{"compound": "Ni2AuSn4", "space_group": "R-3m", "method": "HSE06", "remark": "not checked against measurements", "spin-summed Fermi surface area [Å⁻²]": 24.1, "mean Fermi velocity v_F [×10⁵ m/s]": 10.8, "electronic density of states at the Fermi energy, N(E_F) [states/(eV atom)]": 0.303}
{"compound": "hexagonal HfOsP", "space_group": "P-62m", "method": "TASK", "remark": "not checked against measurements; the lattice has imaginary phonons at 295 K in one or more functionals", "spin-summed Fermi surface area [Å⁻²]": 18.7, "mean Fermi velocity v_F [×10⁵ m/s]": 3.58, "electronic density of states at the Fermi energy, N(E_F) [states/(eV atom)]": 0.648}
{"compound": "alpha-WB", "space_group": "I41/amd", "method": "TASK", "remark": "not checked against measurements", "spin-summed Fermi surface area [Å⁻²]": 29.0, "mean Fermi velocity v_F [×10⁵ m/s]": 7.88, "electronic density of states at the Fermi energy, N(E_F) [states/(eV atom)]": 0.260}